Calculated properties

Zr2MgS4 (P2/m) was studied in hybrid DFT (HSE06), where its calculated energy gap equals 0.0 eV.

ThTi2O6 (C2/m) was studied in DFT (r2SCAN), where its calculated energy gap equals 3.4 eV.

Within hybrid DFT (HSE06), PuCs2S3 (P2_1/m) is found to have a calculated energy gap of 1.6 eV.

BaMnO3 (P63cm) was studied in hybrid DFT (HSE06), where its calculated energy gap equals 4.0 eV.

Within r2SCAN+rVV10, ordered Rb0.5Li0.5Br0.5Cl0.5 (Cmcm) is found to have a calculated energy gap of 5.4 eV.

C15H13N3 (P21) was studied in r2SCAN+rVV10, where its calculated energy gap equals 3.8 eV.

Within hybrid DFT (HSE06), C12H12NaO12Y (C222_1) is found to have a calculated energy gap of 3.8 eV.

SnEuTeO6 (P312) was studied in DFT (r2SCAN), where its calculated energy gap equals 0.0 eV.